Calculated properties

- amorphous InGaZnO4, O atom (bonded to 3 In and 1 Zn; 3.82 Å from the defect) at interstitial H (charge -1; as H on metal; nearest metals Zn at 1.6 Å, Zn at 1.8 Å, Ga at 2.6 Å, Zn at 2.7 Å and In at 3.2 Å): r2SCAN (remark: such values missed their lab check; a learned potential made the glass; usually not the lowest form at this charge; the sign means little, as η is near 1) ¹⁷O NMR quadrupolar coupling parameter C_Q 2.22 MHz, asymmetry η$_Q$ of the quadrupole coupling tensor 0.90
- α-cristobalite SiO2(101) with 4.9 single silanols per nm², Hf atom (in Cl2H3HfN2; bonded to 2 N and 2 Cl, and to 2 O of the surface) of the adsorbed product of the step O-HfCl3* + N2H4 → O-HfCl2(NHNH2)* + HCl (earlier: HfCl4 binds at O-H and loses Cl as HCl), coverage 0.61 per nm²: r²SCAN ΔSCF on r²SCAN+rVV10 geometries (remark: its lab check passed, but had no case like this; its calibration, in a metal, may not carry over; the product may have lower forms; less sure for a transition metal in a compound) Hf 4f7/2 XPS binding energy referred to the vacuum level of the surface before adsorption and calibrated to a single measured peak 22.63 eV